{"formula": "pristine ruthenium (0001) substrate", "case": "C atom (in C14H17Ru; bonded to H, 2 C and Ru, and to 2 Ru of the surface) of the adsorbed product of the step Ru(EtCp)2 → C14H17Ru* + H* (Ru(EtCp)2 dissociates at a C-H bond of an ethyl's CH3), coverage = 0.99/nm2", "xc": "RPBE ΔSCF on r2SCAN+rVV10 geometries", "remark": "not checked against measurements; the product may have lower forms", "core-level C 1s binding-energy shift (relative to C bonded to H, 2 C and Ru in gaseous Ru(EtCp)2, the lower in binding energy of 2 such, after adding the adsorbate-free surface's work function) [eV]": 0.58}